Calculated properties

bare Si(100), with buckled dimers (p(2×2)), surface Si atom (bonded to 3 Si, and to N of the adsorbate; 0.4 Å below the adsorbate-free surface's top heavy atom) beside intact adsorbed pyridine, coverage 0.85 per nm² | HSE06 ΔSCF on r²SCAN+rVV10 geometries | Si 2p3/2 BE (vs. E_vac of the adsorbate-free surface, one-point calibration to experiment) 105.01 eV | XPS chemical shift of Si 2p3/2 from the substrate component 0.72 eV
amorphous SiO2 with 4.1 OH groups/nm², Si atom (in C4H10OSi; bonded to O and C, and to 2 O of the surface) of the adsorbed product of the step O-H* + O-Si(nPr)(OMe)2* → (O)2Si(nPr)(OMe)* + MeOH (earlier: Si(nPr)(OMe)3 binds at O-H and loses OMe as MeOH), adsorption density 0.69 nm⁻² | PBEsol ΔSCF on r²SCAN+rVV10 geometries (remark: its lab check passed, but had no case like this; one small patch, and a learned potential made the glass; the surface is metastable, as it has a lower form; the product may have lower forms) | Si 2p3/2 BE (vs. E_vac of the adsorbate-free surface, one-point calibration to experiment) 107.98 eV | XPS chemical shift of Si 2p3/2 from the substrate component -0.61 eV